Simulation summary

GGA-PBE gives Zr2Fe3Ge [P63/mmc] an E_f of -0.5 eV atom⁻¹.